Calculated properties

When an O atom (neighbours In at 2.09 Å (which has 5 O), In at 2.15 Å (6 O), In at 2.18 Å (5 O), In at 2.31 Å (6 O); 2.48 Å from the defect) at an O vacancy (charge +2; the missing O was bonded to 4 In; nearest metals In at 2.1 Å, In at 2.3 Å, In at 2.5 Å, In at 2.6 Å and In at 3.3 Å) in amorphous In-Zn mixed oxide with a molar In-to-Zn ratio of 2:1 is calculated with r2SCAN ΔSCF (remark: not checked against measurements; a learned potential made the glass; without the cell's charged background, about 0.2 eV higher per unit of positive charge), the core-level O 1s binding-energy shift (relative to its element's mean in the defect-free film) is 0.12 eV. We ran r2SCAN ΔSCF on an O atom (neighbours Zn at 1.98 Å (which has 4 O), Zn at 2.02 Å (5 O), In at 2.11 Å (6 O), In at 2.22 Å (6 O); 3.86 Å from the defect) at interstitial H (charge -1; as H on metal; nearest metals In at 1.8 Å, Zn at 1.9 Å, Ga at 2.7 Å, Zn at 2.8 Å and In at 3.6 Å) in amorphous indium gallium zinc oxide with an atomic ratio of In:Ga:Zn = 2:1:2 (remark: not checked against measurements; a learned potential made the glass; usually not the lowest form at this charge; includes a lasting rearrangement of the glass; without the cell's charged background, about 0.2 eV higher per unit of positive charge) and found that its core-level O 1s binding-energy shift (relative to its element's mean in the defect-free film) is -0.61 eV. We ran PBEsol ΔSCF on r2SCAN+rVV10 geometries on an O atom (bonded to H and C) of intact adsorbed acetic acid on pristine palladium (111) substrate (adsorbed at an areal density of 0.95/nm²) (remark: not checked against measurements) and found that its core-level O 1s binding-energy shift (relative to O bonded to H and C in gaseous AcOH, after adding the adsorbate-free surface's work function) is -1.89 eV. When an O atom (in HO2; bonded to O, and to C of the surface) of reacted O2 (turned into HO2 (with H from the slab, on C)) on OCH3-functionalized α-cristobalite SiO2(101) (4.9 groups/nm²) (adsorbed at an areal density of 0.61/nm²) is calculated with HSE06 ΔSCF on r2SCAN+rVV10 geometries (remark: not checked against measurements; other products may be lower; less sure, as electrons probably drifted into a level that the hole pulls down), the core-level O 1s binding-energy shift (relative to O bonded to 2 H in gaseous H2O) is -1.07 eV. We ran PBEsol ΔSCF on r2SCAN+rVV10 geometries on an O atom (bonded to C and Ti, and to Ni of the surface) of intact adsorbed Ti(OiPr)4 on clean NiSi(010) (Pnma setting, b the shortest axis) (adsorbed at an areal density of 0.44/nm²) (remark: not checked against measurements; the thin slab distorts; the surface is metastable, as it has a lower form; partly dissociated, with a bond stretched by over 18%) and found that its core-level O 1s binding-energy shift (relative to O bonded to C and Ti in gaseous Ti(OiPr)4, after adding the adsorbate-free surface's work function) is -0.15 eV. We ran r2SCAN ΔSCF on HSE06 geometries on an O atom (bonded to 3 Hf at 2.00 to 2.10 Å; 2.3 Å from the defect's centre; 3.2 Å into the amorphous HfO2 from the interface) at an O vacancy (charge +2; 5.5 Å into the amorphous HfO2 from the interface) in a stack of a-HfO2/a-In3GaZn2O8 stack (remark: atoms' shifts narrowly missed their lab check; one small model of the interface; includes a wider rearrangement of the stack; atoms move off their sites; not converged with the cell's size) and found that its core-level O 1s binding-energy shift (relative to the mean line inside the amorphous HfO2 without the defect) is 0.29 eV. When an O atom (bonded to 1 Si at 1.62 Å, 1 Ga at 2.16 Å and 1 In at 2.18 Å; bonded to the added Si; 2.5 Å into the amorphous InGa3Zn2O8 from the interface) at Si on Ga's site with added H (charge +2; 1.8 Å into the amorphous InGa3Zn2O8 from the interface) in a stack of a-HfO2/a-InGa3Zn2O8 stack is calculated with PBEsol ΔSCF on HSE06 geometries (remark: atoms' shifts narrowly missed their lab check; one small model of the interface; includes a wider rearrangement of the stack), the core-level O 1s binding-energy shift (relative to the mean line inside the amorphous InGa3Zn2O8 without the defect) is 0.60 eV, the initial-state part of the O 1s shift (relative to the mean line inside the amorphous InGa3Zn2O8 without the defect) is 0.16 eV and the final-state (screening) part of the O 1s shift (relative to the mean line inside the amorphous InGa3Zn2O8 without the defect) is 0.44 eV. When an O atom (of a hydroxyl; neighbours Ga at 1.96 Å (which has 5 O), In at 2.17 Å (4 O); H at 0.978 Å; 0.98 Å from the defect) at interstitial H (charge -1; as a hydroxyl; nearest metals Ga at 2.4 Å, In at 2.8 Å, Ga at 2.9 Å, Ga at 3.1 Å and Ga at 3.4 Å) in amorphous In-Ga mixed oxide with a molar In-to-Ga ratio of 1:2 is calculated with r2SCAN ΔSCF (remark: a learned potential made the glass; metals trap two of the electrons, and in HSE06 such forms are almost never as stable as charge +1; without the cell's charged background, about 0.2 eV higher per unit of positive charge), the core-level O 1s binding-energy shift (relative to its element's mean in the defect-free film) is 0.80 eV.